| Crystal | System | Method | Remark | Decadic logarithm of the rate per available site in 1/s, from the gas phase over the barrier, at 1 Torr and 100 °C | Decadic logarithm of the rate per available site in 1/s, from the gas phase over the barrier, at 1 Torr and 200 °C | Decadic logarithm of the rate per available site in 1/s, from the gas phase over the barrier, at 1 Torr and 300 °C | Decadic logarithm of the rate per available site in 1/s, from the gas phase over the barrier, at 1 Torr and 400 °C | Base-10 logarithm of the rate constant (s⁻¹) at 100 °C, with the adsorbed state as the initial state | Base-10 logarithm of the rate constant (s⁻¹) at 200 °C, with the adsorbed state as the initial state |
|---|---|---|---|---|---|---|---|---|---|
| low-cristobalite SiO2(101) with 4.9 single silanol groups per square nanometre | reaction O-SiH2Me* + O3 → O-SiH2(OOOMe)* (oxidant's insertion; following O-H* + SiH3Me → O-SiH2Me* + H2; the grafted Si is bonded to one O of the surface), A = 1.63 nm² per surface cell | transition-state theory on HSE06-D3(BJ)//r2SCAN+rVV10 | not checked against measurements; a lower path may exist; one determinant describes ozone poorly | -10.2 | -7.7 | -6.1 | -4.9 | -2.4 | 0.6 |